Simulation summary

## Zr2Mg(10-11) slab (C2/m), d_slab = 13.7 Å
DFT-LDA results
work function: 3.97 eV

## AuRb3I2 (I4/mmm)
PET-MAD-S 1.6+D3(BJ) (machine-learned potential) results
bulk modulus: 11 GPa

## GaRhRuZr(1 1 0) slab (F-43m), d_slab = 11.0 Å
rev-vdW-DF2 results
density of states within about 0.2 eV of the Fermi level: 0.500 states/eV per atom

## MoNb2Hf (P4/mmm)
DFT (PBEsol) results
density of states within about 0.4 eV of the Fermi level: 1.163 states/eV per atom

## U3Si(1 0 1) slab (I4/mcm), d_slab = 7.3 Å
DFT (PBEsol) results
work function: 3.43 eV

## Al2LaC2(10-11) slab (P-3m1), d_slab = 11.0 Å
DFT (r2SCAN) results
mean distance to the nearest neighbour: 2.182 Å
distance between the film's outermost nuclei: 9.308 Å
shortest distance between two atoms: 1.993 Å

## Pd2SrBaP2(11-20) slab (P-3m1), d_slab = 4.1 Å
hybrid DFT (HSE06) results
calculated band gap: 0.00 eV

## Sr8Cd2In2SnSi3 (Fmm2)
PET-OMAD-S (machine-learned potential) results
formation energy: -0.43 eV per atom

## Ti4Hf3N7 (I4mm), C_N (site 1 of 7), x_C = 7.14%
DFT (PBEsol) results
density of states within about 0.4 eV of the Fermi level: 0.366 states/eV per atom

## Pt3Hf2Mg2 (R-3m)
MS-B86bl results
density of states within about 0.4 eV of the Fermi level: 0.444 states/eV per atom

## ScMg15 (P-6m2), Zn_Mg (site 3 of 5), substituted fraction x = 1/45
PET-OMat-S (machine-learned potential) results
substitution energy: -0.16 eV

## TaHfSe2Te2 (P-1), neutral V_Te (next to 1 Hf and 2 Ta), pure-element reservoirs, 24-atom supercell
vdW-DF-cx results
remark: doubtful: it includes the strain energy of another functional's geometry
formation energy: 2.58 eV

## MgTl2SiSe4 (I-42m), (100) surface, 11.9 Å film
PET-MAD-S 1.6 (machine-learned potential) results
surface energy: 0.21 J/m²

## HfMnIr2 (Fm-3m), (110) surface, 4.4 Å film
r2SCAN+rVV10 results
magnetic moment: 1.15 μB per atom

## Ru2Si (Pnma), Mn_Si, substituted fraction x = 1/8
DFT-LDA results
remark: doubtful: it includes the strain energy of another functional's geometry
substitution energy: 1.29 eV

## Ga5In3P7As (Pmm2), neutral In_P (site 1 of 7), 32-atom host supercell
DFT-LDA results
largest spin moment on one atom: 0.000 μB

## Ga2La3Ge4 (C2/m)
DFT (PBEsol) results
elastic Debye temperature: 245.3 K

## MgCa3B16 (Pm)
DFT (r2SCAN) results
mean distance from Mg to its 11 nearest neighbours: 2.680 Å
mean distance from Ca to its 11 nearest neighbours: 2.726 Å

## LaHfP2 (R-3m)
hybrid DFT (HSE06) results
density of states within about 0.4 eV of the Fermi level: 0.284 states/eV per atom

## Y3SeS2 (P-3m1), neutral Y vacancy (next to 3 S and 3 Se), 24-atom cell
hybrid DFT (HSE06) results
density of states within about 0.4 eV of the Fermi level: 0.333 states/eV per atom

## Co2BaP2O8 (R-3)
hybrid DFT (HSE06) results
calculated gap between filled and empty levels: 3.909 eV
largest spin moment on one atom: 2.730 μB

## Ni7B3 (P63mc), neutral V_Ni (site 1 of 3), B-rich environment, 40 atoms per supercell
hybrid DFT (HSE06) results
remark: doubtful: it includes the strain energy of another functional's geometry
formation energy: 1.44 eV

## Zn2Au2Pd5 (C2/m)
DFT (r2SCAN) results
formation energy: -0.32 eV per atom

## NiLaSi2, film with its surfaces parallel to the (11-20) planes, thickness ≈ 8 Å, indices referred to the ordered cell, Y substituted for the outermost La
DFT (PBEsol) results
mean distance to the nearest neighbour: 2.468 Å
height between the outermost atoms: 5.933 Å
distance from a replaced site to the nearest atom of the rest of the film: 2.891 Å